Task: estimate the HSE06 result for a pair made of silicon replacing hafnium and magnesium replacing hafnium in monoclinic hafnia (charge -1, spin 1/2, about C1 symmetry, nucleus: O with 1 O at 2.08 Å and 3 Hf at 2.09 to 2.15 Å, 2.08 Å from the atom with the most spin) (remark: this charge is never the stable one).
Answer: ¹⁷O principal hyperfine coupling constant (smallest in magnitude) -6.35 MHz, ¹⁷O HFC principal value A$_{ii}$ (second largest in magnitude) -7.00 MHz, largest-magnitude principal value of the ¹⁷O hyperfine tensor -226 MHz and core-polarization contribution to the ¹⁷O isotropic hyperfine coupling constant 62.5 MHz

Task: estimate the rev-vdW-DF2 result for the reaction Mo(N(CH3)2)4* → Mo(CH3NCH2)(N(CH3)2)3* + H* on Si-terminated tetragonal MoSi2(112) precovered with 4.8 I per nm² (simulation cell of 1.65 nm² in the surface plane) (remark: this method missed its lab check on clean surfaces' barriers; the layer rearranges into a higher form than its reference, and a lower one may exist; any barrier to entering the layer is left out).
Answer: transition-state energy referenced to the vapour-phase reactant -0.31 eV

Task: estimate the r2SCAN on r2SCAN+rVV10 geometries result for a Mo atom (bonded to 4 N, and to 2 Mo of the surface) of intact adsorbed Mo(NtBu)2(NMe2)2 on clean Mo(110) (adsorbate coverage of 0.65 per nm²) (remark: at best metastable, as a reacted form is lower).
Answer: Mo Bader charge (ground state) 1.23 e, Bader charge on core-ionised Mo, counting the hole's positive charge 0.83 e and increase in the adsorbate's Bader electron population with the core hole (an overestimate of the charge transfer) 1.16

Q: What does r2SCAN give for interstitial O near the interface of Al2O3 on Al0.25Ga0.75N(0001) (3.8 Å into the amorphous Al2O3 from interface 1, the Ga face, (0001), of Al0.25Ga0.75N against Al2O3, bonded to 2 Al + 1 O at charge 0, bonded to 3 Al at charge -2) (remark: one site in one model; the same calculation in HSE06 missed its lab check)?
A: The 0/-2 trap level above the Al$_{0.25}$Ga$_{0.75}$N valence band edge is 0.91 eV.

Task: estimate the HSE06 on r2SCAN geometries result for an O atom (bonded to 3 In and 1 Zn at 2.13 to 2.27 Å) in amorphous indium gallium zinc oxide with an atomic ratio of In:Ga:Zn = 10:1:1 (defect-free quenched configuration #6) (remark: such values missed their lab check; a learned potential made the glass).
Answer: electric quadrupole coupling constant C_Q of the O-17 nucleus 3.04 MHz

Q: What does r2SCAN on r2SCAN+rVV10 geometries give for a C atom (in C4H13AlN; bonded to 2 H, N and C) of the adsorbed product of the step O-H* + AlH3(NEtMe2) → O-AlH2(NEtMe2)* + H2 on surface-hydroxylated (0001) α-Al$_{2}$O$_{3}$ (areal density of bridging OH = 15.3 nm⁻²) (adsorbate coverage of 0.73 per nm²) (remark: the product may have lower forms)?
A: The C Bader charge (ground state) is 0.28 e, the Bader charge on core-ionised C, counting the hole's positive charge is -0.78 e and the increase in the adsorbate's Bader electron population with the core hole (an overestimate of the charge transfer) is 0.09.

Task: estimate the rev-vdW-DF2 on r2SCAN+rVV10 geometries result for the reaction Si-O + NH3 → Si-NH2 + H-O of one molecule with one Si-O bond in densified vitreous SiO$_{2}$ (representative scissile bond of 1.61 Å, attacked Si center 4-fold coordinated by O, departing O 2-fold by Si with a bond angle of 148°) (remark: the same calculation in r2SCAN+rVV10 missed its lab check on reaction energies; the glass is a bond-switching model; other bonds change too).
Answer: reaction energy relative to the gas-phase molecule and the pristine glass (negative = exothermic) 1.26 eV

Q: What does harmonic transition-state theory on RPBE//rev-vdW-DF2 give for AlCl3(ads) → AlCl2(ads) + Cl(ads) on Al3Ti(110) (Al termination, I precoverage 6.4 nm⁻²) (periodic surface cell of 1.4 square nanometres) (remark: the layer has a lower arrangement that the search missed; the saddle has no imaginary mode on a rigid slab; getting through the layer probably has a higher barrier; the saddle is mainly another motion than the bond's breaking; may be too fast, as any rise to the separated fragments isn't counted)?
A: The base-10 logarithm of the reaction probability per incident gas molecule at 300 °C, if not blocked by the layer is -26.3.

Task: estimate the HSE06 ΔSCF on r2SCAN+rVV10 geometries result for a Cl atom (no bond to the surface; accepting 3 H bonds from O) of reacted SiCl4 (split into Cl3Si (on O) and Cl (with no bond to the surface)) on a-Ta$_{2}$O$_{5}$ with OH coverage of 4.7 nm⁻² (adsorbate coverage of 0.79 per nm²) (remark: its lab check passed, but had no case like this; one small patch, and a learned potential made the glass; the surface is metastable, as it has a lower form; other products may be lower).
Answer: E$_{B}$(Cl 2p3/2) (adsorbate-free surface E$_{vac}$ = 0, calibrated to one experimental line) 201.50 eV

Q: What does HSE06 (relaxed in HSE06) give for F on O's site in amorphous In-Zn oxide (In:Zn = 1:3) (at an O site originally bonded to Zn at 1.95 Å, Zn at 1.99 Å, Zn at 2.04 Å, In at 2.08 Å, Fermi level at the conduction band minimum, against ½F2 and ½O2) (remark: a learned potential made the glass; not checked against measurements; one site in one model; may include the glass's own relaxation; includes a lasting rearrangement of the glass)?
A: The E^f (q = +1) is -1.59 eV.

Task: estimate the RPBE-D3//r2SCAN+rVV10 result for O$_{2}$ adsorption on fluorinated bixbyite Y$_{2}$O$_{3}$(111), F coverage 9.3 nm⁻² (adsorbed without dissociation, 0.52/nm²) (remark: not checked against measurements; one of several forms of this termination).
Answer: binding energy to the surface (negative if bound) -0.05 eV

Task: estimate the r2SCAN result for a Ga atom (bonded to 4 O at 1.84 to 1.87 Å) in amorphous indium gallium zinc oxide with an atomic ratio of In:Ga:Zn = 1:3:2 (defect-free quenched configuration #6) (remark: such values missed their lab check; a learned potential made the glass).
Answer: ⁷¹Ga C_Q 19.0 MHz and quadrupolar asymmetry 0.29

Task: estimate the r2SCAN with a full core hole result for an O atom (neighbours In at 2.02 Å (which has 5 O), In at 2.09 Å (5 O), In at 2.10 Å (3 O); 2.88 Å from the defect) at an O vacancy (charge 0; the missing O was bonded to 1 In and 2 Zn; nearest metals In at 1.7 Å, Zn at 1.7 Å, Zn at 2.6 Å, In at 3.5 Å and In at 3.6 Å) in amorphous indium zinc oxide with an atomic In:Zn ratio of 5:1 (convolved with a 1 eV broadening function, energies calibrated on the observed peak of ZnO) (remark: not checked against measurements; a learned potential made the glass).
Answer: O K-edge absorption intensity at the top of peak 1 of 4 (as a cross section) 0.96 Mb, O K-edge absorption cross section at the 2nd of 4 peaks 0.66 Mb, O K-edge XANES intensity at the top of peak 3 of 4 (as a cross section) 0.56 Mb and O K-edge absorption cross section at the 4th of 4 peaks 0.42 Mb

Task: estimate the dielectric-dependent r2SCAN hybrid on r2SCAN geometries result for Zn_Ga at the P core of the 30° Shockley partial dislocation in gallium phosphide (F$\bar{4}$3m) (Burgers vector 1/6⟨112⟩, line along ⟨110⟩, glide plane (111), core structure: glide set, with its core atoms paired along the line, one defect per 15.4 Å of line) (remark: the same calculation in r2SCAN missed its lab check in Si; includes the potential of a charged line, which depends on the cell).
Answer: defect–dislocation binding energy for q = -1, positive for attraction 0.44 eV

Task: estimate the r2SCAN+rVV10 result for the reaction Si-O + CH3OH → Si-OCH3 + H-O of one molecule with one Si-O bond in SiOCN glass (H atomic fraction 11%, model stoichiometry Si$_{40}$O$_{40}$N$_{18}$C$_{10}$H$_{14}$) (at a typical Si–O–Si linkage of 120°, breaking bond 1.6 Å, target Si bonded to 3 O and 1 C, leaving O to 2 Si) (remark: the glass is a bond-switching model; other bonds change too; the attacked bond doesn't fully break).
Answer: ZPE correction to the reaction energy (from the gas-phase molecule and pristine glass) 0.10 eV

Task: estimate the G0W0@ωB97X-D3(BJ)//ωB97X-D3(BJ) result for gaseous SeEt2 (name: diethylselenium).
Answer: electron binding energy of occupied level 7, numbered downward from the highest with degenerate levels taken together 14.6 eV, electron binding energy of occupied level 8, numbered downward from the highest with degenerate levels taken together 15.6 eV, electron binding energy of occupied level 9, numbered downward from the highest with degenerate levels taken together 16.1 eV and electron binding energy of occupied level 10, numbered downward from the highest with degenerate levels taken together 18.8 eV